{"compound": "CsAmSe2 (cesium americium selenide)", "space_group": "R-3m, rhombohedral", "method": "r2SCAN+rVV10", "band centre from the Fermi level (filled shells, Se 4p) [eV]": -2.16}
{"compound": "Rb3BaCe2S6 (rubidium barium cerium sulfide)", "space_group": "C2/m, monoclinic", "method": "r2SCAN+rVV10", "band centre from the Fermi level (filled shells, Ce 4f) [eV]": -0.84, "electrons per atom (filled shells, S 3p)": 4.9, "band centre from the Fermi level (filled shells, S 3p) [eV]": -2.16}